Relaxed structures from a DFT study of the reaction RhCl3* → RhCl2* + Cl* on Al/Rh-terminated RhAl(110) precovered with 3.0 CH3CH(CH2)CH3 per nm²

They can include metastable forms and reference structures, such as a clean host or a free molecule. Learned potentials proposed many of the starting structures, and made any amorphous part.

A slab (Al32C12H27Rh32), relaxed in rev-vdW-DF2 with the first 32 atoms held:
103
Lattice="10.3569 0 0 -3.4523 9.7646 0 0 0 25" pbc="T T F"
Rh 0.863 1.221 6
Al 3.452 1.221 6
Rh 6.042 1.221 6
Al 8.631 1.221 6
Al 0 3.662 6
Rh 2.589 3.662 6
Al 5.178 3.662 6
Rh 7.768 3.662 6
Rh -0.863 6.103 6
Al 1.726 6.103 6
Rh 4.315 6.103 6
Al 6.905 6.103 6
Al -1.726 8.544 6
Rh 0.863 8.544 6
Al 3.452 8.544 6
Rh 6.042 8.544 6
Al 0 0 8.114
Rh 2.589 0 8.114
Al 5.178 0 8.114
Rh 7.768 0 8.114
Rh -0.863 2.441 8.114
Al 1.726 2.441 8.114
Rh 4.315 2.441 8.114
Al 6.905 2.441 8.114
Al -1.726 4.882 8.114
Rh 0.863 4.882 8.114
Al 3.452 4.882 8.114
Rh 6.042 4.882 8.114
Rh -2.589 7.324 8.114
Al 0 7.324 8.114
Rh 2.589 7.324 8.114
Al 5.179 7.324 8.114
Rh 0.867 1.216 10.17
Rh 6.019 1.231 10.196
Al 8.626 1.209 10.237
Rh 2.6 3.65 10.181
Al 0.001 3.653 10.235
Rh 7.758 3.662 10.187
Rh -0.857 6.105 10.185
Rh 4.308 6.12 10.212
Al 6.904 6.111 10.235
Rh 0.883 8.536 10.18
Rh 6.049 8.521 10.22
Al -1.715 8.553 10.239
Al 3.461 1.222 10.259
Al 5.189 3.665 10.289
Al 1.731 6.104 10.255
Al 3.455 8.539 10.284
Rh 2.603 0.013 12.245
Rh -0.852 2.417 12.242
Rh 0.876 4.851 12.248
Al 3.46 4.862 12.318
Rh 6.16 4.911 12.281
Rh -2.499 7.299 12.251
Rh 4.338 9.763 12.254
Al 0.014 0.005 12.375
Al 5.188 0.004 12.404
Al 1.726 2.421 12.376
Al 6.926 2.427 12.425
Rh 4.348 2.454 12.388
Al -1.667 4.827 12.367
Al 0.03 7.348 12.381
Rh 2.552 7.287 12.398
Al 5.126 7.304 12.551
H 6.157 5.205 14.277
C 5.822 6.289 14.276
H 7.675 7.486 14.333
H 0.843 4.986 14.378
C 3.909 3.037 14.477
H 3.633 4.111 14.556
C 2.391 7.359 14.601
H 2.997 2.506 14.809
H 5.638 0.788 14.926
H 4.9 6.226 14.88
H 2.636 8.398 14.865
H 3.233 6.753 14.967
H 0.239 7.389 14.966
C 6.899 7.078 15.053
H 5.738 8.938 15.059
H 5.958 3.222 15.175
C 0.968 5.406 15.41
C 1.154 6.916 15.393
C 5.003 2.788 15.529
H 8.114 5.326 15.519
C 5.223 1.305 15.806
H 1.852 4.909 15.843
C 6.283 8.282 15.761
H 0.081 5.096 15.982
C 7.654 6.185 16.036
H 4.267 0.817 16.064
H 7.053 8.886 16.266
H 5.559 7.939 16.519
H 5.926 1.153 16.64
H -1.905 6.74 16.554
H 4.478 4.583 16.677
C 4.62 3.503 16.837
H 6.96 5.79 16.797
C 1.277 7.41 16.846
H 1.362 8.504 16.893
H 3.678 3.093 17.239
H 2.178 6.98 17.315
H 0.407 7.103 17.449
H 5.401 3.372 17.604
